r²SCAN on r²SCAN+rVV10 geometries gives a Pca2_1 ZrO2 (101) slab in vacuum (8 cation layers) (polar axis along c, under -1.5% biaxial strain, 1 OH⁻ adsorbed on the positive surface and 1 H⁺ on the negative surface per 36 Å² cell) (remark: not checked against measurements; sensitive to the arrangement of H) a vacuum level step across the film (positive-polarization side minus negative-polarization side) of -0.02 eV.

LDA on r²SCAN+rVV10 geometries gives a free-standing (001) film of 6 cation layers cut from polar orthorhombic (Pca21) HfO2 (polar axis c, at -1.5% biaxial strain, with 1 × (OH⁻ added on the positive face and H⁺ added on the negative face) per 25 Å² cell) (remark: not checked against measurements; sensitive to the arrangement of H) a vacuum level step across the film (positive-polarization side minus negative-polarization side) of -0.34 eV.

r²SCAN+rVV10 gives a Pca2_1 Hf0.5Zr0.5O2 (001) slab in vacuum (6 cation layers) (polar along c, alternating Hf/Zr cation planes, 26 Å² surface cell with 2 NH3 added per face, faces named after the polarization direction as cut) (remark: not checked against measurements; the film left that phase as it relaxed, and what it became depends on the search; sensitive to the arrangement of H) a vacuum level step across the film (positive-polarization side minus negative-polarization side) of -1.17 eV.